{"compound": "ThPSe", "space_group": "P4/nmm", "method": "r2SCAN+SOC", "remark": "The undoped crystal's own electrons and holes change the coefficient by 10 μV/K or more up to 10²¹ per cm³ at 300 K, up to 10²¹ at 600 K and up to 10²¹ at 900 K, and the second set's often at heavier doping and lower temperature too. Those values hang on the overlap, and on giving electrons and holes the same relaxation time. r2SCAN can close a real gap", "undoped Seebeck coefficient at room temperature in the density-of-states scattering model [μV/K]": 2}